{"compound": "InGaZnO₄ (amorphous)", "system": "reaction Zn-O + HBr → Zn-Br + H-O of one molecule with one Zn-O bond, at one 1.98 Å bond picked as typical, with the attacked Zn bonded to 4 O, and the leaving O to 3 Zn and 1 In at angles of 86°, 109° and 114° to the bond, in the product", "method": "r2SCAN+rVV10", "remark": "a learned potential made the glass; other bonds change too; the molecule falls apart with no barrier; the attacked bond doesn't fully break", "QTAIM charge of the attacked Zn center [e]": 1.27, "q_Bader(leaving O) [e]": -1.30, "net atomic charge of the molecule's Br from Bader analysis [e]": -0.58, "Bader charge of the transferred hydrogen [e]": 0.64}
{"compound": "Zn₂SiO₄ (amorphous)", "system": "reaction Zn-O + HF → Zn-F + H-O of one molecule with one Zn-O bond, at one 2.01 Å bond picked for a low transition state, with the attacked Zn bonded to 4 O, and the leaving O to 1 Si and 3 Zn at angles of 106°, 112° and 113° to the bond, before the molecule comes", "method": "r2SCAN+rVV10", "remark": "a learned potential made the glass", "QTAIM charge of the attacked Zn center [e]": 1.37, "q_Bader(leaving O) [e]": -1.44}